Calculated properties

Within LDA, Au4Mg2SiGeS6Se2 in Cm (remark: doubtful: it includes the strain energy of another functional's geometry) is found to have an excess enthalpy over a mechanical mixture of Cm Au2MgSiS3Se and Cm Au2MgGeS3Se of 0.362 meV per atom.